Formula; Space group; System; Functional; Remark; Result
cubic AlInScY; F-43m, no. 216; -; GGA-PBEsol; -; Poisson's ratio (Hill average) 0.328
rhombohedral Al5Ga2P7; R3m, no. 160; Si replacing P (site 5 of 7), 1 in every 21 substituted; r²SCAN; -; substitution energy 3.00 eV
Ta4WC5; I4/mmm; (110) surface, 8.8 Å film; MS0; doubtful: it includes the strain energy of another functional's geometry; surface energy 1.41 J/m²
orthorhombic AlPtMo5Ti; Pmm2, no. 25; neutral Al antisite on the Ti site, 32 atoms per supercell; HSE06; -; density of states within about 0.4 eV of the Fermi level 0.656 states/eV per atom